sapphire (Al₂O₃), La–Zr defect pair (La_Al–Zr_Al), charge +2, spin 1/2, about C1 symmetry, nucleus: Al with 6 O at 1.77 to 2.24 Å, 2.24 Å from the atom with the most spin; hybrid DFT (HSE06) (remark: the isotropic part lacks core polarization); isotropic ²⁷Al hyperfine coupling a -19.9 MHz; axial ²⁷Al hyperfine coupling b (A∥ = a + 2b) 0.36 MHz
AlN, Ca–Hf defect pair (Ca_Al–Hf_Al), charge -1, spin 1/2, about C1 symmetry, nucleus: Al with 4 N at 1.87 to 1.90 Å, 5.33 Å from the atom with the most spin; DD-PBE0 on HSE06 geometries (remark: the isotropic part lacks core polarization); isotropic ²⁷Al hyperfine coupling a 30.6 MHz; axial ²⁷Al hyperfine coupling b (A∥ = a + 2b) 1.24 MHz